formula, symmetry, method, D_calc [g/cc], decomposition energy ΔE_d (compound minus competing phases) [meV/atom], atomisation energy per atom [eV atom⁻¹], density of states at the Fermi level [per eV per atom]
Cr6Ni16Si7, Fm-3m, r²SCAN, 7.16, -31, 4.84, 0.57